Calculated properties

trigonal cadmium mercury beryllium sulfide CdHgBe$_2$S$_4$ in P3m1, trigonal by PET-MAD-S 1.6 (machine-learned potential) => formation energy -0.74 eV per atom
orthorhombic titanium platinum nickel silicide Ti$_2$PtNiSi$_2$ in Pmn2$_1$, orthorhombic by LDA (remark: doubtful: it includes the strain energy of another functional's geometry) => formation energy -0.99 eV per atom
monoclinic Li$_2$MnFeV$_2$O$_8$ in C2/m, monoclinic by LDA (remark: doubtful: it includes the strain energy of another functional's geometry) => formation energy -2.42 eV per atom
ZrMoP in P-62m by SevenNet-0 (machine-learned potential) => formation energy -1.03 eV per atom
γ-GaSe by r2SCAN (remark: doubtful: it includes the strain energy of another functional's geometry) => formation energy -0.69 eV per atom; vs experiment: GaSe (phase not stated): formation enthalpy = -161.2 kJ/mol, or -0.8354 eV/atom
rhombohedral scandium bismuth aluminum oxide ScBi$_2$AlO$_6$ in R3, rhombohedral by LDA => formation energy -2.62 eV per atom
tetragonal cadmium zinc telluride Cd$_2$ZnTe$_3$ in I$\bar{4}$m2, tetragonal by PET-MAD-S 1.6+D3(BJ) (machine-learned potential) => formation energy -0.54 eV per atom
orthorhombic perovskite ScAlO$_3$ by LDA (remark: doubtful: it includes the strain energy of another functional's geometry) => formation energy -3.79 eV per atom
corundum-type In$_2$O$_3$ in R$\bar{3}$c, rhombohedral by PBEsol => formation energy -1.63 eV per atom; vs experiment: formation enthalpy = -1.9193 eV/atom (α, 298 K)
vanadium chromium bromide VCrBr$_6$, sheet by MS2 (remark: doubtful: it includes the strain energy of another functional's geometry) => formation energy -1.09 eV per atom
half-Heusler LuNiSb in F$\bar{4}$3m, cubic by MACE-MPA-0 (machine-learned potential) => formation energy -0.90 eV per atom
rhombohedral LuOF in R$\bar{3}$m, rhombohedral by PBEsol => formation energy -3.86 eV per atom